DFT-r2SCAN predicts that a two-dimensional structure of WSSe (remark: doubtful) has a CBM depth below vacuum of 4.22 eV.

DFT-PBEsol gives Ba$_2$ZrPbO$_6$ [P4/mmm] a heat of formation of -2.61 eV/atom.

DFT-PBE predicts that VB3Si [P21/c] has a heat of formation of -0.18 eV/atom.

DFT-PBEsol gives Zn$_3$InAlO$_6$ [R3m] (-2% biaxial strain in the (0001) plane) a strain perpendicular to the (0001) plane of 1.704 %.